Simulation summary

Ru substituting for Al at the Σ7 (321)[-111] symmetric tilt grain boundary in CsCl-type RuAl, most stable site, one antisite atom per 1.00 nm²
functional: r2SCAN
shortest Ru-Ru distance from the antisite atom: 2.40 Å
shortest Ru-Al distance from the antisite atom: 2.75 Å
Bader charge of the Ru antisite atom: -0.27 e
Hirshfeld magnetic moment of the Ru antisite atom: 0.00 μB
Voronoi volume of the Ru antisite atom: 13.0 Å³

Sc(CH3NC(CH3)NCH2) adsorbed on Al/Sc-terminated Al3Sc(111)
functional: rev-vdW-DF2
net Bader charge on the adsorbate: 0.05 e
work function change on adsorption (one adsorbate per 1.16 nm²): -1.28 eV
highest harmonic wavenumber of the adsorbate: 3051 cm-1

HfO2 (P2_1/c), monoclinic baddeleyite, a < b < c, β = 100°, under uniaxial compressive stress along [001]
functional: r2SCAN
remark: past the first instability in r2SCAN
strain energy (at 20% compressive strain): 279.6 meV/atom
strain energy (at 22% compressive strain): 369.7 meV/atom
strain energy (at 24% compressive strain): 487.6 meV/atom
strain energy (at 25% compressive strain): 556.6 meV/atom
strain energy (at 25.5% compressive strain): 592.2 meV/atom

shorted FeCAP made of (111)-oriented Pca21 Hf0.5Zr0.5O2 and Ru(0001) electrodes, 6 cation planes thick, ordered alloy, hcp Ru strained to fit the film, abrupt single-domain model, polarization counted from cubic fluorite, with 1 O added for each outermost cation at its top interface
functional: r2SCAN+rVV10
remark: not checked against measurements; such voltages were far off in lab checks, mostly with the wrong sign
built-in voltage (top electron barrier minus bottom, at zero displacement field): 0.66 V

oxygen vacancy in 1:1:2 amorphous In-Ga-Zn oxide (In:Ga:Zn cation ratio), realization no. 6 of the 162-atom cell
functional: HISS + transition-state theory with r2SCAN prefactors
remark: a learned potential made the glass; not checked against measurements
log10 of the defect's diffusivity in cm²/s (at 100 °C, Fermi level at the conduction band minimum, with trapping at charge 0): -22.4
log10 of the defect's diffusivity in cm²/s (at 200 °C, Fermi level at the conduction band minimum, with trapping at charge 0): -17.7
log10 of the defect's diffusivity in cm²/s (at 300 °C, Fermi level at the conduction band minimum, with trapping at charge 0): -14.7
log10 of the defect's diffusivity in cm²/s (at 400 °C, Fermi level at the conduction band minimum, with trapping at charge 0): -12.6

clean GaN(0001)-2×2 with Ga adatoms, neutral Be atom on Ga's site, 1.05 nm² cell
functional: r2SCAN+rVV10
remark: this method missed its lab check; the polar slab has an unscreened field
segregation energy from the fifth atomic layer to an adatom's place (negative if favourable): 1.68 eV
segregation energy from the fifth atomic layer to the top atomic layer (a threefold site) (negative if favourable): -0.74 eV
segregation energy from the fifth atomic layer to the third atomic layer (negative if favourable): -0.17 eV

HfSiO4 (I41/amd), vacancy of Hf, charge 0, atom: O with 1 O at 1.49 Å and 1 Si at 1.70 Å, 1.9 Å from the defect
functional: r2SCAN ΔSCF
remark: such values missed their lab check; less sure, as charge may have moved towards the hole
core-level O 1s binding-energy shift (relative to the perfect crystal): 1.81 eV
final-state (screening) part of the O 1s shift (relative to the perfect crystal): -0.20 eV

HCl-induced splitting of Si(OH)3-OSi(OH)3 (SiO2 model cluster) at its Si–O bond under aqueous conditions, associative reaction path, 1 M etchant as a preformed complex, 3 added explicit waters
functional: PBE0-D3(BJ)/SMD//B3LYP-D4
remark: this method missed its lab check; the change with temperature is unreliable
log10 of the Eyring rate per bond in s⁻¹ (80 °C, 1 mol/L of preassociated etchant): -1.1

the reaction CH2NH2* → CH2* + NH2* on Al-terminated γ-TiAl(110)
functional: harmonic transition-state theory on r2SCAN+rVV10//rev-vdW-DF2
remark: the same calculation in rev-vdW-DF2 missed its lab check on barriers; the slab's lower magnetic state isn't used
log10 of the forward rate constant in s⁻¹ (200 °C): 5.6
log10 of the forward rate constant in s⁻¹ (300 °C): 7.0
log10 of the forward rate constant in s⁻¹ (400 °C): 7.9
log10 of the backward rate constant in s⁻¹ (300 °C, per site at unit coverages): -4.9

gaseous Ga(allyl)3, name: tris(allyl)gallium
functional: PBE0-D3(BJ)//ωB97X-D3(BJ)
remark: not checked against measurements
vertical ionization energy: 7.86 eV
adiabatic ionization energy: 7.29 eV
adiabatic electron affinity: 0.58 eV
anion vertical detachment energy: 1.40 eV

the gas-phase ion-pair formation e⁻ + GaMe3(NHMe2) → GaMe3⁻ + HNMe2⁺ + e⁻
functional: B2GP-PLYP-D3(BJ)//ωB97X-D3(BJ)
remark: not checked against measurements
thermochemical threshold energy at 0 K: 9.27 eV

In-Zn-O in the amorphous phase (In:Zn at. ratio 1:3), O atom (neighbours Zn at 2.02 Å (which has 4 O), Zn at 2.04 Å (4 O), Zn at 2.05 Å (4 O), In at 2.20 Å (5 O); 2.07 Å from the defect) at an O vacancy (charge +2; the missing O was bonded to 1 In and 3 Zn; nearest metals Zn at 1.9 Å, In at 2.6 Å, Zn at 2.7 Å, Zn at 2.7 Å and Zn at 3.1 Å)
functional: r2SCAN
remark: such values missed their lab check; a learned potential made the glass
quadrupole coupling C_Q of ¹⁷O: -2.91 MHz
field-gradient asymmetry η: 0.43

single Pd vacancy at the Pd-terminated Pd2Si(10-11) surface (Fe2P type), most stable bulk-truncated termination
functional: RPBE + transition-state theory with r2SCAN vibrations
remark: the same calculation in r2SCAN missed its lab check on pure metals' adatoms; the vibrations may not be converged with the k-points; a lower path may exist; the crystal distorts easily, so it may depend on the cell; may be far off, as the crystal is nearly unstable; the path runs obliquely to this direction
log10 of the defect's own diffusion coefficient in cm²/s at 300 °C (across [010]): -13.6
log10 of the surface mass-transport diffusivity δD in cm³/s at 100 °C (across [010], stoichiometric crystal): -34.2
log10 of the surface mass-transport diffusivity δD in cm³/s at 300 °C (across [010], stoichiometric crystal): -25.5
log10 of the surface mass-transport diffusivity δD in cm³/s at 400 °C (across [010], stoichiometric crystal): -23.1

S at the Mo/SiO2 coincidence phase boundary, (110) plane of Mo against the O-terminated (0001) plane of α-quartz SiO2, area per solute 1.19 nm², supercell with 17:6 surface cells, rotation angle 4.7°, in-plane strains in SiO2 of -0.9% and -4.3%
functional: r2SCAN
remark: not checked against measurements; an idealized interface, with no sites tried inside the SiO2; the partner has distorted; the conductor would break within itself first; the fracture surfaces are metastable; the bare oxygen-rich face may have a lower form
free-surface segregation energy from a substitutional site in bulk Mo (negative if bound) (solute on the Mo fracture surface): -4.91 eV

the gas-phase dissociation Zr(NH2)3 → Zr(NH2)2 + NH2
functional: ωB97M-V//ωB97X-D3(BJ)
remark: not checked against measurements; a ground state's spin is unsure; spin-contaminated
bond dissociation energy at 0 K: 4.49 eV

As substituting for Si at the Σ5 (210)[001] symmetric tilt grain boundary in fluorite NiSi2, most stable site, one solute atom per 1.30 nm²
functional: r2SCAN
shortest As-Ni distance from the solute: 2.34 Å
shortest As-Si distance from the solute: 2.40 Å
Bader charge of the As solute: -0.73 e
Voronoi volume of the As solute: 17.5 Å³

non-crystalline In–Ga–Zn oxide with [In]:[Ga]:[Zn] = 5:1:3, Zn atom (bonded to 5 O; 3.11 Å from the defect) at interstitial H (charge +1; as a hydroxyl; nearest metals Zn at 2.3 Å, Zn at 2.6 Å, In at 2.6 Å, In at 2.6 Å and Ga at 2.8 Å)
functional: LAK on r2SCAN geometries
remark: such values missed their lab check; a learned potential made the glass
quadrupole coupling C_Q of ⁶⁷Zn: 18.0 MHz

isolated neutral V–Lu atom pair, positive sign corresponds to δ+ on Lu, lowest electronic state obtained
functional: scalar-relativistic r2SCAN
dipole moment (1.3 Å apart): -0.58 D
dipole moment (1.4 Å apart): -0.31 D
dipole moment (1.5 Å apart): 0.02 D
dipole moment (1.6 Å apart): 0.30 D
dipole moment (1.8 Å apart): 0.07 D
dipole moment (2 Å apart): -0.32 D

CH2C(O)CHC(O)CHO* dissociation to CH2C(O)CHC(O)CO* + H* at the (111) surface of copper
functional: RPBE//rev-vdW-DF2
activation barrier from the adsorbed reactant: 0.76 eV

amorphous In-Ga-Zn oxide (In:Ga:Zn = 2:1:1), O atom (bonded to 2 In and 2 Zn at 2.00 to 2.18 Å), defect-free, quenched sample 5
functional: r2SCAN
remark: such values missed their lab check; a learned potential made the glass
quadrupole coupling C_Q of ¹⁷O: -2.63 MHz
field-gradient asymmetry η: 0.29

isolated neutral Na–Co atom pair, b = 0 trajectory on the lowest electronic state found, as a function of relative translational energy
functional: scalar-relativistic ωB97M-V
remark: not checked against measurements
distance of closest approach (at 1 eV): 1.821 Å
distance of closest approach (at 3 eV): 1.622 Å
distance of closest approach (at 10 eV): 1.350 Å
distance of closest approach (at 30 eV): 1.102 Å
distance of closest approach (at 100 eV): 0.850 Å
distance of closest approach (at 300 eV): 0.618 Å

gaseous PbH⁻, triplet, anion of: lead monohydride
functional: ωB97M-V//ωB97X-D3(BJ)
remark: the singlet is spin-contaminated, so the true gap is probably about twice this
electronic energy of the singlet relative to the triplet: 0.17 eV

diamond cubic Si (Fd-3m), Cu at a substitutional site, charge -2, spin 1/2, about Cs symmetry, nucleus: Si with 4 Si at 2.36 Å, 7.54 Å from the atom with the most spin, mean of 2 alike
functional: r2SCAN on HSE06 geometries
net spin on the atom (in its Voronoi cell): 0.021 electrons

non-crystalline In–Ga–Zn oxide with [In]:[Ga]:[Zn] = 1:2:1, In atom (bonded to 6 O at 2.11 to 2.37 Å), non-defective cell, melt-quench realization 4
functional: HSE06 on r2SCAN geometries
remark: such values missed their lab check, which had only other elements; a learned potential made the glass
quadrupole coupling C_Q of ¹¹⁵In: 124 MHz

non-crystalline In–Ga–Zn oxide with [In]:[Ga]:[Zn] = 5:1:6, Zn atom (bonded to 4 O; 3.35 Å from the defect) at interstitial H (charge -1; as H on metal; nearest metals Zn at 1.7 Å, In at 2.0 Å, In at 2.6 Å, Zn at 3.0 Å and Ga at 3.1 Å)
functional: r2SCAN
remark: such values missed their lab check; a learned potential made the glass; usually not the lowest form at this charge
quadrupole coupling C_Q of ⁶⁷Zn: 21.8 MHz
field-gradient asymmetry η: 0.78

Pb-doped m-Hf0.5Zr0.5O2 (P21/c), 9.38 cat% Pb, with 4.69% compensating O vacancies, zero external stress, random alloy modelled by one Zr15Hf14Pb3O61 SQS
functional: LDA
remark: not checked against measurements
mean optical permittivity: 5.32

gaseous Et2S2, name: diethyl disulfide
functional: ωB97M-V without VV10//ωB97X-D3(BJ)
remark: not checked against measurements
mean static electronic polarizability: 14.2 Å³

isolated neutral Mg–Ta atom pair, lowest-lying state found, measured from the free-atom dissociation limit
functional: scalar-relativistic r2SCAN
remark: not checked against measurements; lacks spin-orbit coupling, which matters here
interaction energy (1.5 Å apart): 14.98 eV
interaction energy (1.6 Å apart): 10.62 eV
interaction energy (1.8 Å apart): 5.357 eV
interaction energy (2 Å apart): 2.423 eV
interaction energy (2.2 Å apart): 0.680 eV
interaction energy (2.4 Å apart): -0.207 eV

Si5H12-adsorbed hydroxylated α-Al2O3 (0001) surface, 15.3 bridging OH groups/nm², molecular adsorption, coverage 0.73 nm⁻²
functional: r2SCAN+rVV10
remark: some Bader basins are ill defined
net Bader charge on the adsorbate: 0.02 e

amorphous SiO2 bearing 4.1 OH groups per square nanometer, Si atom (bonded to 2 F, and to O of the surface) of intact adsorbed SiF2, surface coverage 0.69 nm⁻²
functional: r2SCAN+rVV10
remark: one small patch, and a learned potential made the glass; the surface is metastable, as it has a lower form; at best metastable, as a reacted form is lower
shortest bond length Si-F: 1.63 Å
longest bond length Si-F: 1.68 Å
bond length Si-O (to the surface): 2.02 Å
height above the adsorbate-free surface's top heavy atom: 1.7 Å

In2O3(111) (bixbyite, Ia-3, fluorinated surface, 3.4 F/nm²), reaction In* + 3 F* + 2 CO(g) → In vacancy + InF3(CO)2(g) at a top In atom (originally bonded to 3 O and 3 F), cell area 1.78 nm²
functional: ωB97M-V//r2SCAN+rVV10
remark: not checked against measurements
overall reaction energy per atom removed: 5.79 eV

a-Al2O3 on a-InGaZn4O7, O vacancy (charge +2; 5.1 Å into the amorphous Al2O3 from the interface; nearest its centre are Al at 1.8 Å, O at 1.9 Å and O at 2.1 Å) in a stack
functional: PBEsol on HSE06 geometries
remark: atoms' shifts narrowly missed their lab check; one small model of the interface; includes a wider rearrangement of the stack
initial-state Al 2p binding-energy shift caused by the defect (one atom 1.8 Å from the defect's centre): 0.98 eV
initial-state O 1s binding-energy shift caused by the defect (one atom 1.9 Å from the defect's centre): 1.91 eV
initial-state O 1s binding-energy shift caused by the defect (one atom 2.1 Å from the defect's centre): 0.83 eV
initial-state Al 2p binding-energy shift caused by the defect (one atom 2.1 Å from the defect's centre): 0.91 eV
initial-state O 1s binding-energy shift caused by the defect (one atom 2.3 Å from the defect's centre): 1.21 eV
initial-state Al 2p binding-energy shift caused by the defect (one atom 2.6 Å from the defect's centre): 0.83 eV